CaC2-type CaO2: calculated and measured properties

Density
- calculated, PBE: 3.118 g/cm³
- lab: 3.23 g/cm³

Lattice constant a
- calculated, PBE: 3.286 Å
- lab: 3.55 Å (C11)
- lab: 3.54 Å (C11)
- lab: 5.01 Å (C11, CaC2 type, face-centred tetragonal cell)

Lattice constant c
- calculated, PBE: 7.111 Å
- lab: 5.91 Å (C11)